We ran DFT (r2SCAN) on Tl solute at the Σ9(221)[1-10] STGB in fcc Au (areal solute density 1/0.77 nm⁻²) (remark: not checked against measurements) and found that its E(solute at its as-cleaved free-surface site) − E(solute on a substitutional site in bulk Au) is -1.14 eV.